Relaxed structures from a DFT study of an In vacancy near the interface of Al2O3 on cation-terminated In0.5Ga0.5As(001)

They can include metastable forms and reference structures, such as a clean host or a free molecule. Learned potentials proposed many of the starting structures, and made any amorphous part.

A periodic cell (Al116As96Ga56H4In55O196, charge +3), relaxed in HSE06:
523
Lattice="11.849 11.7451 0 -11.849 11.7451 0 0.4268 0.5867 31.418" pbc="T T T"
In -5.363 5.514 0.039
O -4.267 10.366 0.032
O 7.598 10.364 0.033
In -11.436 11.841 0.025
In 0.424 11.84 0.002
Ga -2.784 3.065 0.099
Ga -2.776 14.833 0.106
In -5.345 17.297 0.054
Ga 2.585 3.297 0.234
Ga 2.592 15.016 0.232
In -0.329 6.44 0.264
In -0.355 18.234 0.285
In -5.75 11.795 0.39
In 6.109 11.787 0.4
Ga -2.997 9.143 0.591
Ga 8.869 9.175 0.661
Ga -8.946 9.19 0.831
Ga 2.904 9.18 0.827
As 4.346 4.71 1.538
As 4.344 16.426 1.523
As -1.591 4.627 1.651
As -4.346 7.374 1.712
As -1.437 10.704 1.708
As -4.242 13.507 1.654
As 7.615 13.492 1.66
As -1.622 16.418 1.683
As 1.638 1.637 1.818
As 1.568 7.447 1.811
As 10.431 10.718 1.758
As 1.623 13.353 1.82
As -4.352 19.143 1.755
As 1.563 19.209 1.82
As 4.418 10.621 2.006
As -7.439 10.654 2.002
In 0.032 3.176 3.149
In -0.012 9.104 3.145
Ga -2.844 12.038 3.136
In 0.028 14.938 3.103
In 5.885 14.947 3.06
In -5.955 14.977 3.071
Ga -2.999 5.957 3.173
Ga 3.102 6.079 3.211
In -5.892 8.913 3.18
Ga 9.001 12.048 3.196
Ga 3.101 17.812 3.179
In 0.012 20.861 3.214
In 5.975 8.934 3.266
Ga -2.974 17.803 3.258
Ga -8.878 12.079 3.396
Ga 2.992 12.06 3.371
As -1.522 7.468 4.561
As -4.265 10.53 4.596
As 7.618 10.494 4.619
As 1.671 16.353 4.625
As -1.557 1.779 4.703
As -4.353 4.564 4.678
As 1.67 4.637 4.659
As 1.627 10.435 4.732
As -10.22 10.509 4.745
As -7.416 13.537 4.726
As -1.626 13.54 4.704
As 4.428 13.505 4.728
As -4.356 16.344 4.689
As -1.557 19.319 4.658
As 4.341 19.325 4.719
As 4.305 7.59 4.772
Ga -3.206 8.698 5.757
In 0.292 12.293 5.883
In -5.894 6.084 6.131
Ga 8.955 9.058 6.137
In -5.881 11.952 6.133
In 6.039 11.966 6.109
In 0.098 17.882 6.079
In 0.028 0.273 6.152
Ga -2.948 3.165 6.168
Ga 3.016 3.209 6.182
In 0.075 6.11 6.152
In 5.976 6.131 6.169
Ga -8.866 9.054 6.186
Ga -2.937 15.006 6.206
Ga 3.054 14.976 6.155
Ga 2.989 9.071 6.277
As 1.652 1.724 7.623
As -1.521 4.633 7.595
As 4.348 4.709 7.642
As -4.277 7.598 7.626
As 7.577 7.609 7.619
As -7.489 10.546 7.619
As 4.424 10.537 7.629
As 10.303 10.531 7.617
As 7.579 13.431 7.648
As -4.312 13.481 7.618
As -1.53 16.465 7.604
As 1.637 19.327 7.637
As 1.674 13.512 7.68
As 4.389 16.413 7.661
As 1.566 7.629 7.784
Ga -2.802 6.151 9.037
As 0.03 9.166 8.981
In 0.059 3.171 9.105
In -5.907 9.094 9.069
In 5.999 9.063 9.118
Ga -8.841 12.019 9.108
Ga 3.03 11.957 9.078
Ga 8.961 11.979 9.114
In 6.008 14.936 9.097
In -5.91 14.998 9.126
In 0.042 15.019 9.088
Ga -2.891 17.917 9.097
Ga 3.025 17.894 9.1
In 0.04 20.816 9.088
Ga 3.025 6.117 9.19
Ga -3.199 12.376 9.456
As -4.207 4.721 10.529
As -1.337 7.677 10.475
As 1.577 10.393 10.49
As -10.213 10.541 10.549
As 1.647 4.646 10.583
As 4.434 7.563 10.594
As -4.251 10.505 10.559
As 7.593 10.521 10.584
As -7.453 13.476 10.572
As 4.376 13.459 10.556
As 10.329 13.452 10.581
As -4.245 16.437 10.56
As 1.651 16.451 10.568
As -1.52 19.341 10.585
As 4.421 19.327 10.568
As -1.474 13.549 10.656
Ga -2.863 3.234 12.009
Ga 3.03 3.205 12.039
Ga 2.999 8.97 12.009
Ga -2.808 9.072 12.018
In 6.036 12.045 12.025
Ga 3.022 14.968 11.993
Ga 2.997 20.794 11.976
In -5.799 6.144 12.058
In 0.143 6.144 12.094
In 6.051 6.136 12.109
Ga 8.949 9.039 12.053
In 0.075 11.943 12.068
In 11.923 11.995 12.081
In -5.827 12.056 12.059
Ga -2.887 15.045 12.098
In 0.086 17.911 12.091
As 4.36 10.518 13.339
As -7.456 10.504 13.371
As 1.643 1.801 13.5
As -1.491 4.673 13.516
As 4.413 4.654 13.503
As -4.157 7.591 13.517
As -1.528 10.5 13.532
As 10.304 10.495 13.506
As 1.641 13.535 13.451
As -4.233 13.557 13.507
As 7.611 13.564 13.479
As 4.416 16.405 13.467
As 1.664 7.63 13.598
As -1.481 16.432 13.58
As -4.206 19.335 13.599
As 1.666 19.398 13.554
Ga -8.776 12.018 14.786
Ga 3.065 12.023 14.772
In -5.828 9.14 14.871
In 5.965 9.155 14.887
Ga 8.977 12.049 14.901
Ga -2.868 12.054 14.931
Ga 3.061 17.87 14.938
Ga 3.067 6.109 14.982
In -5.885 14.95 15.032
In 5.967 14.955 15.002
In 0.081 3.244 15.089
Ga -2.819 6.078 15.071
In -0.035 9.002 15.101
In 0.088 14.961 15.092
Ga -2.832 17.836 15.113
In -0.041 20.758 15.065
As -10.256 10.711 16.231
As 1.595 10.719 16.234
As -4.399 10.765 16.32
As 7.434 10.777 16.308
As -7.328 13.219 16.35
As 4.518 13.228 16.328
As 4.505 7.582 16.391
As 4.521 19.322 16.36
As 1.758 4.703 16.507
As -1.469 13.355 16.499
As 10.37 13.363 16.477
As -4.211 16.298 16.542
As 7.639 16.306 16.515
As 1.769 16.448 16.481
As -1.459 7.446 16.691
As -1.451 19.212 16.694
Ga 2.9 9.066 17.428
Ga 2.91 20.805 17.413
Ga -3.085 9.12 17.519
Ga 8.755 9.131 17.508
Ga 3.087 14.661 17.64
Ga -8.766 14.656 17.65
In -5.426 6.464 17.805
In 6.42 6.466 17.812
In 0.415 0.522 18.023
In 0.423 12.261 18.039
Ga -2.974 14.577 18.022
Ga 8.874 14.577 18.009
O 1.527 8.016 18.165
O 1.544 19.751 18.158
In 0.508 6.201 18.328
In -5.747 12.146 18.312
In 6.101 12.146 18.301
In 0.506 17.945 18.309
O -4.464 8.176 18.406
O 7.385 8.178 18.402
O 1.63 2.137 18.595
O 1.635 13.885 18.589
O -3.981 13.241 18.934
O 7.863 13.247 18.928
O -7.493 15.089 18.949
O 4.359 15.089 18.943
H -2.213 3.742 19.012
H -2.198 15.475 19.025
O -9 10.02 19.086
O 2.837 10.029 19.095
O -3.072 10.166 19.134
O 8.771 10.173 19.126
O 3.406 6.035 19.517
O 3.416 17.781 19.511
Al 1.374 8.994 19.607
O -7.488 12.459 19.597
O 4.364 12.46 19.591
Al 1.383 20.734 19.596
O -6.086 10.278 19.677
O 5.758 10.273 19.677
O 0.76 4.642 19.773
Al 4.607 4.846 19.798
Al -4.601 9.31 19.779
Al 7.247 9.311 19.776
O 0.761 16.389 19.758
Al 4.613 16.59 19.792
O -5.754 17.587 19.791
O 6.103 17.585 19.787
O -0.321 9.353 19.859
O -0.175 11.78 19.948
O 11.664 11.786 19.934
O -0.31 21.101 19.852
Al 1.186 2.973 20.085
Al 10.22 10.65 20.136
Al -1.629 10.653 20.147
Al -7.781 10.801 20.146
Al 4.068 10.803 20.148
Al 1.188 14.721 20.078
O -0.025 6.974 20.475
O -0.023 18.719 20.464
Al -7.44 14.003 20.584
Al 4.41 14.004 20.579
O -0.351 2.516 20.816
Al -3.792 13.224 20.761
Al 8.054 13.225 20.755
O -0.346 14.263 20.814
O -5.535 13.948 20.902
O 6.313 13.951 20.9
O 2.311 20.074 20.948
Al 3.143 6.827 21
O 2.309 8.331 20.951
Al 3.146 18.57 20.994
O 2.642 2.951 21.093
O -2.235 12.243 21.124
O 9.609 12.24 21.12
O 2.643 14.698 21.088
O -4.617 8.221 21.211
O 7.232 8.219 21.207
Al 0.505 17.277 21.245
Al 0.504 5.531 21.258
Al -0.803 20.098 21.342
Al -5.604 6.717 21.358
Al 6.243 6.719 21.361
Al -0.808 8.354 21.351
O -2.228 9.557 21.434
O -7.044 15.774 21.377
O 4.805 15.776 21.373
O -2.226 21.292 21.417
O -3.239 14.85 21.493
O 8.608 14.85 21.492
Al -0.393 12.61 21.641
Al 11.452 12.605 21.632
O -8.623 10.636 21.79
O 3.228 10.637 21.794
Al -1.515 3.297 21.941
O -4.459 11.931 21.926
O 7.387 11.932 21.923
Al -1.511 15.044 21.939
Al -5.096 15.437 21.904
Al 6.753 15.438 21.904
O 2.169 5.679 21.996
O 4.599 6.945 21.986
O 2.169 17.421 21.986
O 4.601 18.691 21.984
O -0.843 4.918 22.236
O -7.504 12.949 22.169
O 4.344 12.95 22.165
O -0.837 16.664 22.23
O -4.86 17.188 22.347
O 6.987 17.19 22.35
Al 3.113 4.097 22.443
O -10.567 12.682 22.376
O 1.286 12.684 22.381
Al 3.114 15.844 22.438
O -1.919 7.398 22.477
Al -3.319 8.56 22.517
O 0.385 9.057 22.526
Al 2.2 9.265 22.466
O -1.912 19.142 22.474
Al -3.314 20.3 22.507
O 0.385 20.8 22.522
Al 2.199 21.008 22.462
Al -5.821 12.847 22.597
Al 6.027 12.848 22.596
Al -2.825 11.483 22.811
Al 9.02 11.485 22.807
Al -8.945 12.123 22.812
Al 2.907 12.124 22.814
O -0.943 11.444 23.03
O 10.904 11.439 23.022
O -0.806 2.315 23.24
O -0.802 14.06 23.237
O -5.273 14.447 23.352
O 6.574 14.446 23.351
Al -1.511 6.041 23.493
Al -1.503 17.785 23.491
O 1.642 3.758 23.602
O 2.932 8.119 23.629
O 1.648 15.505 23.604
O 2.932 19.863 23.627
O 4.208 4.784 23.683
O -3.262 9.96 23.694
O 8.589 9.957 23.681
O 4.208 16.533 23.68
Al 1.07 2.071 23.781
Al 3.849 6.582 23.786
Al 0.006 10.231 23.813
Al 1.076 13.818 23.785
Al 3.854 18.331 23.784
Al 0.004 21.973 23.808
O -4.21 7.686 23.863
O -4.207 19.428 23.855
Al -4.475 5.971 24.027
O -2.969 12.9 23.958
O 8.877 12.897 23.956
Al -4.463 17.711 24.021
O 1.841 10.349 24.055
O 1.839 22.094 24.051
O -2.831 5.164 24.239
O -2.823 16.903 24.233
O -9.026 13.066 24.342
O 2.827 13.066 24.345
O -0.035 6.377 24.427
O -5.649 12.217 24.362
O 6.198 12.216 24.362
O -0.03 18.119 24.43
Al -4.474 13.519 24.59
Al 7.373 13.517 24.589
Al 1.226 5.114 24.721
Al 1.233 16.859 24.724
O 5.29 6.808 24.778
O 5.293 18.555 24.78
Al -1.5 13.412 24.9
Al 10.346 13.411 24.9
Al -3.624 8.936 25.129
Al 8.227 8.934 25.117
Al 2.458 9.005 25.085
Al 2.457 20.75 25.083
O 0.272 1.461 25.229
O 2.68 5.935 25.246
O -0.773 9.552 25.232
O 0.275 13.21 25.232
Al -6.766 16.502 25.242
Al 5.075 16.501 25.244
O -4.992 16.554 25.242
O 6.849 16.552 25.244
O -0.772 21.294 25.228
O 2.685 17.681 25.252
O -5.453 9.57 25.45
O 6.396 9.567 25.441
O -2.315 7.546 25.561
O -2.312 19.285 25.556
Al -3.277 4.119 25.707
Al -0.376 7.78 25.704
Al -3.271 15.864 25.707
Al -0.374 19.523 25.704
O -1.583 3.34 25.772
Al -5.782 11.259 25.834
Al 6.069 11.255 25.835
O -1.579 15.086 25.773
Al -6.401 8.167 25.92
Al 5.447 8.165 25.915
Al -8.155 13.296 25.867
Al 3.697 13.293 25.871
O -7.227 14.867 25.965
O 4.617 14.868 25.967
O -3.994 14.248 26.07
O 7.853 14.248 26.067
O 1.315 8.33 26.204
O 3.788 8.809 26.204
O 1.317 20.075 26.205
O 3.788 20.558 26.201
O 1.057 4.332 26.309
O -2.069 12.223 26.287
O 9.78 12.221 26.285
O 1.061 16.078 26.313
O -7.265 11.897 26.53
O 4.586 11.892 26.532
O -3.173 9.66 26.735
O 8.675 9.658 26.72
Al -1.496 10.487 26.702
Al 10.351 10.484 26.699
Al 0.751 1.067 26.844
Al 0.75 12.819 26.848
O 4.58 5.438 26.938
O 4.578 17.184 26.943
Al 2.663 5.146 26.988
Al -2.374 6.599 27.041
O -0.618 6.553 27.031
Al 2.661 16.894 26.998
Al -2.373 18.346 27.042
O -0.616 18.302 27.038
O 0.288 22.931 27.049
Al -0.404 3.656 27.077
O -5.205 7.526 27.138
O 6.638 7.523 27.133
O 0.287 11.191 27.05
O -9.453 13.305 27.111
O 2.398 13.304 27.114
Al -0.403 15.409 27.081
O -4.923 12.047 27.203
O 6.93 12.046 27.203
O -3.065 5.007 27.252
O -3.057 16.749 27.254
Al -3.384 12.974 27.365
Al 8.468 12.975 27.365
Al 2.674 8.151 27.594
Al 2.673 19.901 27.594
Al -6.981 15.495 27.725
Al 4.868 15.493 27.727
O -0.303 2.064 27.878
O -0.305 13.817 27.883
O 2.021 6.495 27.977
O 2.02 18.245 27.987
Al -4.009 8.738 28.1
Al 7.826 8.744 28.085
O 3.111 3.879 28.202
Al 5.658 6.371 28.155
O -0.896 9.382 28.173
O 3.114 15.624 28.213
Al 5.659 18.118 28.154
O -0.902 21.129 28.177
Al -6.457 12.274 28.317
Al 5.398 12.265 28.321
Al 0.366 6.181 28.409
O 4.278 7.699 28.397
Al 0.362 17.939 28.425
O 4.283 19.455 28.392
O -2.847 7.371 28.492
O -6.954 13.949 28.479
O 4.9 13.942 28.473
O -2.992 14.374 28.537
O 8.854 14.376 28.53
O -5.526 16.383 28.458
O 6.32 16.383 28.462
O -2.857 19.117 28.488
Al 0.417 10.429 28.599
Al 0.414 22.173 28.601
O -0.08 4.492 28.668
O 2.027 9.574 28.668
O 6.415 9.727 28.747
Al -8.784 13.786 28.74
Al 3.071 13.781 28.742
Al -3.796 15.936 28.714
Al 8.05 15.933 28.71
O -0.075 16.245 28.675
O 2.026 21.319 28.672
O -5.409 9.722 28.771
O -2.726 11.989 28.832
O 9.13 11.992 28.832
O -8.13 11.969 29.107
O 3.722 11.967 29.112
Al -1.402 13.142 29.19
Al 10.461 13.132 29.19
Al -1.663 8.389 29.459
Al -6.534 8.596 29.51
Al 5.313 8.595 29.504
O 8.696 9.441 29.539
Al -1.688 20.145 29.461
O -3.131 9.437 29.571
Al -4.013 10.965 29.634
Al 7.845 10.97 29.637
O -0.252 7.146 29.673
Al -8.775 10.53 29.741
Al 3.077 10.525 29.738
O -0.137 11.769 29.685
O -0.267 18.9 29.688
O -0.128 23.514 29.688
O -5.662 7.069 29.807
O 6.191 7.072 29.808
O -5.391 12.144 29.781
O 6.461 12.14 29.788
O 1.718 2.162 29.925
O 1.713 13.896 29.916
Al 0.583 3.52 30.012
Al 0.585 15.261 30.011
O -3.547 4.68 30.451
O -3.543 16.436 30.455
O -0.997 2.646 30.557
O -7.615 9.448 30.58
O 4.233 9.442 30.579
O -0.999 14.399 30.564
H -7.759 15.05 30.682
H 4.088 14.979 30.696
O 1.409 4.654 31.081
O 1.419 16.371 31.094
O -1.299 8.652 31.226
O -9.692 10.813 31.216
O 2.155 10.802 31.212
O -1.337 20.411 31.231
